{"compound": "ordered Sc3As2Te0.5S0.5", "space_group": "C2/m, monoclinic", "system": "-1% [001] uniaxial strain", "method": "GGA-PBEsol", "calculated Eg [eV]": 0.0}
{"compound": "barium bismuth sulfide (Ba4Bi2S)", "space_group": "I4/mmm, tetragonal", "system": "at a pressure of 1.5 GPa", "method": "PBE0", "calculated Eg [eV]": 1.6}
{"compound": "Cr-Ni-Al compound CrNi2Al3", "space_group": "P4/mmm, tetragonal", "system": "ε_biax = +2% in the (001) plane, all other strains zero", "method": "r²SCAN", "remark": "not the ground state", "calculated Eg [eV]": 0.0}
{"compound": "Ag-Cu compound Ag7Cu", "space_group": "P4/mmm, tetragonal", "system": "-2% equibiaxial strain in (110)", "method": "GGA-PBEsol", "calculated Eg [eV]": 0.0}